{"compound": "Au3In(100)", "space_group": "Pmmn", "system": "film thickness 9.4 Å", "method": "DFT (PBE)", "remark": "doubtful: it includes the strain energy of another functional's geometry", "surface formation energy [J m⁻²]": 0.4}
{"compound": "Co2HfSi2(100)", "space_group": "I4/mmm", "system": "film thickness 7.4 Å", "method": "DFT (PBEsol)", "surface formation energy [J m⁻²]": 2.9}